| Compound | Theory | Remark | Thermochemical threshold energy at 0 K [eV] |
|---|---|---|---|
| gas-phase electron-impact dissociative ionization AlCl3(PH3) + e⁻ → PH3⁺ + AlCl3 + 2e⁻ | ωB97M-V//ωB97X-D3(BJ) | not checked against measurements | 10.58 |